According to PBEsol, the (001) face of B-tantalum pentoxide (C2/c) (5.4 Å film) has an ionization potential of 7.50 eV.
At the WC level, the (11-20) surface of Li4BaAs2 (R-3m) (11.1 Å film) shows an ionization potential of 3.59 eV.
According to LDA, the (11-20) face of SrBeAsH (P3m1) (4.0 Å film) has an ionization potential of 4.35 eV.
At the HISS level, the (010) surface of IrP2 (P21/c) (14.5 Å film) shows an ionization potential of 5.46 eV.